First-principles data

Hg2SSe (P63mc) | PBE (remark: doubtful) | c44: 11.90 GPa | Poisson's ratio from the Hill-averaged bulk and shear moduli: 0.366 | longitudinal wave speed cL in a polycrystal: 2.959 km/s | polycrystalline transverse sound velocity: 1.360 km/s | θD from the mean sound velocity: 148.7 K
ZrW2 (Fd-3m), neutral W-on-Zr antisite, 24-atom cell, W-rich | r2SCAN | formation energy E_f: 1.37 eV
HgZnTe2 (P3m1), neutral Hg-on-Te antisite (next to 3 Hg and 1 Zn), 36-atom cell, from the pure elements | PBEsol | formation energy E_f: 1.38 eV
InAlO3 (P63/mmc), (10-10) surface, 8.5 Å film | HSE06@PBE | electron affinity: 3.96 eV
Zr3CN2 (P-3m1), (10-10) surface, 11.4 Å film | PBE | mean nearest-neighbour distance: 2.197 Å | height difference between the highest and lowest nuclei in the film: 10.02 Å | minimum interatomic distance: 2.036 Å
ThSi2-type barium digermanide | PW91 | density of states within about 0.2 eV of the Fermi energy: 0.374 states/eV per atom
CsCdF3 (R-3m), Au substituting for Cd, under +3% of biaxial strain in the (111) plane (on the ordered crystal's own axes), 25% Au | HSE06@PBE (remark: doubtful) | calculated widest gap in the density of states around EF: 2.379 eV
InSn₃ (I4/mmm) | PBE (remark: doubtful) | enthalpy of mixing ΔH_mix with respect to pure I4/mmm indium and I4/mmm tin: 0.631 meV atom⁻¹
2H-tin(IV) sulfide, two-dimensional (2D) nanosheet, 2 monolayers | LDA+SOC | electron affinity: 5.52 eV; vs observed: SnS2 (P-3m1): electron affinity 4.24 eV
Zr₅CN₄ (C2/m), neutral vacant N site (VN) (site 2 of 2), 30-atom cell, chemical potentials of the pure elements | r2SCAN | formation energy E_f: 3.68 eV
CsHClF (Ima2), S substituting for Cl (SCl), on 1 of 8 sublattice sites | r²SCAN+D4 | total spin moment per cell: 1 μB | maximum site-projected spin moment: 0.256 μB
SrCaTiMnO₆ (Pmmm) | LDA+U (remark: doubtful: it includes the strain energy of another functional's geometry) | enthalpy of mixing ΔH_mix from the P4/mmm end members Sr₂TiMnO₆ and Ca₂TiMnO₆: 1.839 meV atom⁻¹